{"compound": "CsPrSiO4", "space_group": "P21/m", "method": "DFT-r2SCAN", "remark": "4f levels left out", "E_hull [meV atom⁻¹]": 15, "density [g/cc]": 4.73}